Calculated properties

In₄Al₂PSb₅ [P3m1] by r2SCAN meta-GGA => lowest optical-branch frequency at the BZ center (negative for an imaginary mode) 25.41 cm⁻¹
ZrPd₂Au [I4/mmm] by EAM (force field) => cell volume per atom 17.8 Å³/atom
ordered ZnS₀.₅Te₀.₅ [P3m1], uniaxial strain ε = +2% along [112̄0] by MACE-MPA-0 (machine-learned potential) (remark: without LO-TO splitting) => highest phonon wavenumber at q = 0 (without LO–TO splitting) 285 cm⁻¹
Mg3Zn3Se5Te [P3m1] by vdW-DF3-opt1 => cell volume per atom 25.3 Å³/atom
HfCo3 [Pm-3m] by RPA@PBEsol (remark: doubtful: it includes the strain energy of another functional's geometry) => formation energy from the elements -0.16 eV atom⁻¹
WIr2Si2 [P-3m1] by OFR2 => formation energy from the elements -0.20 eV atom⁻¹
PtAu [P63/mmc] by MS2 => formation energy from the elements 0.05 eV atom⁻¹
ordered TaAl₁.₅In₀.₅ [Fmmm] by DFT (PBEsol) => Debye temperature from elastic constants 269.4 K
Cu₂ZnGeS₂Te₂ [Fmm2], at 4 gigapascals by HISS => computed smallest valence-to-conduction band gap at the same k-point 0.917 eV
InGaTe2 [P3m1] by HSE06+D3(BJ) => cell volume per atom 31.1 Å³/atom
BaMgB₂O₅ [C2], under biaxial strain of -1% in the (100) plane by r2SCAN meta-GGA => elastic strain energy 0.942 meV atom⁻¹, average in-plane stress (tensile positive) -1.163 GPa
TaRh [Pnma] by DFT-LDA => N(E) within ~0.2 eV of E_F 0.563 states/eV per atom
TiMo₃Si₂C₆ [P3m1], uniaxial strain ε = -0.75% along [0001] by HISS+SOC => N(E) within ~0.4 eV of E_F 0.278 states/eV per atom, elastic strain energy 0.714 meV atom⁻¹, longitudinal stress in uniaxial tension (+) or compression (−) -2.729 GPa
Zr₂Pt₂GaP [I4̄2d] by r2SCAN meta-GGA => crystallographic density D_x 9.720 g cm⁻³, mean nearest-neighbor separation 2.643 Å, cell length a 6.108 Å, lattice parameter c 12.33 Å, average P-site bond length (4 nearest neighbors) 2.629 Å
Ag₃SbO₄ [P4̄3n] by HISS => cell volume per atom 15.6 Å³/atom
gallium monophosphide [Cmc2₁] by HSE06 hybrid DFT => computed energy band gap 2.19 eV; vs observed: GaP (cubic, F-43m): band gap 2.26 eV (300 K)
ZrMoS₄ [Pm] by SCAN+rVV10 => N(E) within ~0.2 eV of E_F 0.587 states/eV per atom
Mg₆ZnO₇ [R3̄m], at 4 gigapascals by PET-OMat-S (machine-learned potential) => isotropic average of the lattice thermal conductivity tensor at 300 K 14.51 W/(m K), lattice thermal conductivity perpendicular to the c axis at 300 K 17.13 W/(m K), c-axis component of the lattice thermal conductivity tensor at 300 K 9.264 W/(m K), lattice thermal conductivity (κ_xx + κ_yy + κ_zz)/3 at 300 K with one isotope per element 15.37 W/(m K)
Mg2CdZn3S6 [P3m1] by MACE-MPA-0 (machine-learned potential) => formation energy from the elements -0.79 eV atom⁻¹
BaIn₂O₄ [P2₁/m] by r2SCAN meta-GGA => total (electronic + ionic) dielectric constant 12.5
Ca2LaYZn2 [Pm] by optB88-vdW => N(E) within ~0.4 eV of E_F 1.000 states/eV per atom
Sn₂HfS₃Se₃ [P3m1] by rVV10 => lowest optical-branch frequency at the BZ center (negative for an imaginary mode) 18.32 cm⁻¹
In₂Ga₅Sb₇ [R3m] by HSE06 hybrid DFT (remark: doubtful: the gap is so narrow that the bands may be inverted) => direction-averaged hole mass m_h (harmonic mean) 0.071 m_0
TaRu₅ [P6̄2m] by AM05 => formation energy from the elements -0.09 eV atom⁻¹